crystal  symmetry  theory  result
ThRu3C  Pm-3m  DFT-r2SCAN  atomic volume 15 Å³/atom
NpRh2Ge2  I4/mmm  DFT-r2SCAN  computed energy gap 0.0 eV
hole in MgO under strains of +1% and +0.5%  -  Ours   (PBEsol with a tuned U)  carrier self-trapping energy (Est) 0.340 eV; migration energy Em 0.401 eV; optical depth of the trap 1.95 eV
S-doped V Σ3(112) grain boundary  -  VASP (PBEsol)  grain boundary energy -0.172 J m⁻²; average segregation energy -0.439 eV per solute; segregation energy of the least favorably bound solute -0.439 eV; GB expansion 0.421 angstrom